[SevenNet-0 (machine-learned potential)] tetragonal RuMo5 [P4/mmm, #123]: formation energy = -0.04 eV/atom